{"compound": "amorphous In-Ga oxide (In:Ga = 1:5)", "system": "O atom (bonded to 3 Ga; 3.66 Å from the defect) at interstitial H (charge +1; as a hydroxyl; nearest metals Ga at 2.3 Å, Ga at 2.5 Å, Ga at 2.7 Å, In at 2.9 Å and In at 3.1 Å)", "method": "LAK on r2SCAN geometries", "remark": "such values missed their lab check; a learned potential made the glass", "oxygen-17 quadrupolar coupling C_Q [MHz]": 3.58}
{"compound": "clean Co(0001) surface", "system": "C atom (bonded to H, C and S, and to Co of the surface; one of 2 alike) of intact adsorbed thiophene, coverage = 1.19/nm2", "method": "r2SCAN ΔSCF on r2SCAN+rVV10 geometries", "remark": "its lab check passed, but had no case like this; at best metastable, as a reacted form is lower", "EB(C 1s) (EF = 0, calibrated to one experimental line) [eV]": 284.46}
{"compound": "gaseous OSiMe3", "system": "name: trimethylsiloxyl radical", "method": "binary-encounter-Bethe (BEB) theory on G0W0 levels//ωB97X-D3(BJ)", "remark": "not checked against measurements", "σ_ion (total, electron impact, 100 eV) [Å²]": 13.7, "σ_ion (total, electron impact, 200 eV) [Å²]": 10.8, "σ_ion (total, electron impact, 500 eV) [Å²]": 6.33, "σ_ion (total, electron impact, 1000 eV) [Å²]": 3.83}
{"compound": "zinc-blende gallium(III) arsenide", "space_group": "F-43m", "system": "oxygen substitutional on arsenic (O_As), charge +1, C3v symmetry, local vibrational mode: the highest of 2, 2-fold degenerate", "method": "RPBE at r2SCAN's lattice", "harmonic mode frequency ω (64-site supercell, Brillouin zone sampled at one point) [cm^-1]": 375}
{"compound": "(100) surface of β-ZrF4 with one ZrF4 unit added", "system": "reaction Zr(NH2)3* + F* → ZrF(NH2)3(g) at the added Zr atom (originally bonded to 6 F), 1.54 nm² surface cell", "method": "RPBE//r2SCAN+rVV10", "remark": "not checked against measurements; a state may be metastable", "etch product desorption energy [eV]": 0.96}
{"compound": "amorphous Ga-Zn oxide (Ga:Zn = 1:1)", "system": "12 non-hydroxyl O atoms (those within 4 Å of the defect) at interstitial H (charge -1; as a hydroxyl; nearest metals Ga at 2.4 Å, Ga at 2.6 Å, Zn at 2.7 Å, Ga at 2.8 Å and Ga at 2.8 Å)", "method": "DFT (r2SCAN)", "remark": "not checked against measurements; a learned potential made the glass; metals trap two of the electrons; without the cell's charged background, about 0.2 eV higher per unit of positive charge", "mean O 1s binding energy shift in the initial-state approximation, relative to the same atoms without the defect [eV]": -0.11}
{"compound": "CO2 adsorbed on CO-precovered Rh(211) with 5.6 CO per nm²", "system": "surface cell area 1.07 nm²", "method": "r2SCAN+rVV10//rev-vdW-DF2", "remark": "the same calculation in rev-vdW-DF2 missed its lab check on clean surfaces; the slab's lower magnetic state isn't used", "binding energy to the surface (negative if bound) [eV]": -0.42}
{"compound": "amorphous In-Zn oxide (In:Zn = 1:1)", "system": "Zn atom (bonded to 4 O; 3.39 Å from the defect) at an O vacancy (charge +2; the missing O was bonded to 1 In and 2 Zn; nearest metals Zn at 2.0 Å, In at 2.1 Å, Zn at 2.4 Å, Zn at 3.4 Å and Zn at 3.4 Å)", "method": "HSE06 on r2SCAN geometries", "remark": "such values missed their lab check; a learned potential made the glass; includes a lasting rearrangement of the glass", "nuclear quadrupole coupling constant C_Q of ⁶⁷Zn [MHz]": 33.0}